| Compound | Symmetry | System | experiment | Functional | Result |
|---|---|---|---|---|---|
| tetragonal Fe3Al5 | P4/mmm | - | - | r²SCAN | ρ_calc 5.03 g cm⁻³; formation energy ΔE_cp relative to the most competing phases 33 meV atom⁻¹; atomisation energy per atom 4.21 eV atom⁻¹; total DOS at the Fermi energy 0.31 per eV per atom |
| monoclinic CaCu3SnTc3O12 | P21/m | - | - | r2SCAN+U, by a search for non-collinear orders | net magnetisation with non-collinear spins allowed 1.76 μB per formula unit |
| LiCuMg3Se4 | P-42m | no spin | - | r²SCAN | ρ_calc 3.66 g cm⁻³; atomisation energy per atom 3.47 eV atom⁻¹ |
| orthorhombic Ru2VO7 | Pnma | - | - | r2SCAN+rVV10 | magnetization M 0.0 μ_B/atom |
| Hg2MnF6 | P-1 | - | - | r2SCAN+U+rVV10 | ρ_calc 7.34 g cm⁻³; formation energy ΔE_cp relative to the most competing phases 24 meV atom⁻¹ |
| orthorhombic Hf2PNSe | Pnma | - | - | r2SCAN+rVV10 | E_f -1.5 eV atom⁻¹ |
| monoclinic CaRuSiSe5 | Pc | - | - | r²SCAN | ρ_calc 4.73 g cm⁻³; formation energy ΔE_cp relative to the most competing phases 56 meV atom⁻¹; atomisation energy per atom 4.13 eV atom⁻¹ |
| monoclinic WOI2 | Pm | - | - | r2SCAN+rVV10 | E_f -0.9 eV atom⁻¹ |
| orthorhombic ZnTaN2 | Pmmn | - | - | r²SCAN | ρ_calc 7.76 g cm⁻³; formation energy ΔE_cp relative to the most competing phases 230 meV atom⁻¹; atomisation energy per atom 5.42 eV atom⁻¹; total DOS at the Fermi energy 0.23 per eV per atom |
| cubic lithium chloride (LiCl) | I-43d | - | LiCl (Fm-3m): density 2.1 g/cm³ (given as relative density); LiCl (NaCl structure, Fm-3m): cohesive energy 3.42 eV per atom | r2SCAN+rVV10 | ρ_calc 1.79 g cm⁻³; formation energy ΔE_cp relative to the most competing phases 76 meV atom⁻¹; atomisation energy per atom 3.52 eV atom⁻¹ |
| orthorhombic MnGaSi | Fdd2 | - | - | r²SCAN | maximum local moment m_max 2.15 μ_B; μ_0M 0.00 T; FM stabilisation energy against the most favourable competing order -170.5 meV per magnetic atom |
| MnGa3O6 | C2/m | - | - | r2SCAN+U | ρ_calc 5.79 g cm⁻³; formation energy ΔE_cp relative to the most competing phases 73 meV atom⁻¹ |
| orthorhombic Ti2WO6 | Pmn21 | - | - | r2SCAN+U | E_f -2.9 eV atom⁻¹ |
| Sr2B | P2/m | - | - | r²SCAN | mean atomic volume 38 Å³/atom |
| RuCu3Si3 | P1 | - | - | r²SCAN | E_f -0.1 eV atom⁻¹ |
| orthorhombic FeNiSi | Pnma | - | - | r²SCAN | maximum local moment m_max 2.33 μ_B; μ_0M 0.00 T; magnitude of the spin polarisation P at the Fermi energy 0.00 %; FM stabilisation energy against the most favourable competing order -48 meV per magnetic atom |